* Ca6PdZn5 (Cmmm): r²SCAN color coordinate L* 74, color coordinate a* 9, b* coordinate in CIELAB colour space 1, CIE 1976 a,b chroma 9
* Fe2Ge2Sc (I4/mmm): r²SCAN color coordinate L* 75, color coordinate a* 3, b* coordinate in CIELAB colour space 6, CIE 1976 a,b chroma 7
* Ag2Ba2LaO8Ta (P4/mmm): r²SCAN color coordinate L* 36, color coordinate a* 8, b* coordinate in CIELAB colour space -4, CIE 1976 a,b chroma 9
* CaRhSr3 (Ima2): r²SCAN color coordinate L* 75, color coordinate a* 5, b* coordinate in CIELAB colour space -1, CIE 1976 a,b chroma 5
* Ti6Ir7Al16 (Fm-3m): r²SCAN color coordinate L* 81, color coordinate a* -5, b* coordinate in CIELAB colour space 10, CIE 1976 a,b chroma 11
* Au3Ba2Cu (Fmmm): r²SCAN color coordinate L* 73, color coordinate a* 2, b* coordinate in CIELAB colour space 5, CIE 1976 a,b chroma 6
* MnRhTa2 (P4/mmm): r²SCAN color coordinate L* 80, color coordinate a* 0.00, b* coordinate in CIELAB colour space 0.00, CIE 1976 a,b chroma 0.00
* B2CCo2Y (I4/mmm): r²SCAN color coordinate L* 81, color coordinate a* -2, b* coordinate in CIELAB colour space 4, CIE 1976 a,b chroma 5
* Au2Ba4Pd (C2/m): r²SCAN color coordinate L* 76, color coordinate a* -6, b* coordinate in CIELAB colour space 31, CIE 1976 a,b chroma 32
* Fe2Nb (Fd-3m): r²SCAN color coordinate L* 81, color coordinate a* 1, b* coordinate in CIELAB colour space 1, CIE 1976 a,b chroma 2
* Ca2CuN2 (I4/mmm): r²SCAN color coordinate L* 49, color coordinate a* -4, b* coordinate in CIELAB colour space -11, CIE 1976 a,b chroma 12
* CaCoP (C2/m): r²SCAN color coordinate L* 72, color coordinate a* -1, b* coordinate in CIELAB colour space 6, CIE 1976 a,b chroma 6
* Pt5SiSb (P4/mmm): r²SCAN color coordinate L* 81, color coordinate a* -1, b* coordinate in CIELAB colour space -1, CIE 1976 a,b chroma 1
* FeTa3 (Pm-3n): r²SCAN color coordinate L* 85, color coordinate a* 1, b* coordinate in CIELAB colour space 2, CIE 1976 a,b chroma 3
* Ga3PdSi2Y3 (P-62m): r²SCAN color coordinate L* 76, color coordinate a* 4, b* coordinate in CIELAB colour space -3, CIE 1976 a,b chroma 5
* Y6Sb5S (C2/m): r2SCAN+rVV10 color coordinate L* 68, color coordinate a* 0.00, b* coordinate in CIELAB colour space 1, CIE 1976 a,b chroma 1